Al5 Pd6 Sc1 [#65] | DFT-r2SCAN | bandwidth of hyperbolic dispersion 0.00 eV | mean interband ε″ (800–2500 nm) 28
Ge1 Ni5 P1 [#123] | DFT-r2SCAN | bandwidth of hyperbolic dispersion 0.00 eV | mean interband ε″ (800–2500 nm) 45
Ag1 Ga4 Ir3 La2 [#115] | DFT-r2SCAN | bandwidth of hyperbolic dispersion 0.00 eV | mean interband ε″ (800–2500 nm) 37
Ag1 As4 Sn5 [#139] | DFT-r2SCAN | bandwidth of hyperbolic dispersion 0.00 eV | mean interband ε″ (800–2500 nm) 52